First-principles data

magnesium cadmium zinc oxide MgCdZn₂O₄ (No. 111), neutral Mg on the Zn site, 32-atom cell
functional: HSE06
theoretical widest gap near the Fermi level: 2.542 eV
theoretical gap between filled and empty levels: 2.542 eV